compound  space group  system  functional  remark  result
chalcopyrite InAlAs₂  -  Mg on the In site (Mg(In)), in the growth that favours it most  r2SCAN+rVV10 with HSE06 band edges  -  midgap formation energy 0.28 eV
HfSiO₄  -  migration of the Mg interstitial, zircon-type, +2 charge state  RPA+ on HSE06's orbitals  this method missed its lab check  activation energy for migration along [0 0 1] 0.34 eV
α-quartz SiO2  P3221  vacancy of O next to a vacancy of O  r²SCAN  -  association energy (energy released on pairing) for V(O)[0] + V(O)[0] -> (V(O)–V(O))[0] 0.18 eV; association energy (energy released on pairing) for V(O)[-1] + V(O)[0] -> (V(O)–V(O))[-1] 0.61 eV
Mg₂(SeO₃)F₂  Pnma, #62  vacancy on the F sublattice (V(F))  DD-RSH-CAM  further charges may be stable  (+1/0) charge transition level above the VBM 6.57 eV; (+1/0) charge transition level below the CBM 2.56 eV; (0/-1) charge transition level above the VBM 7.17 eV; (0/-1) charge transition level below the CBM 1.96 eV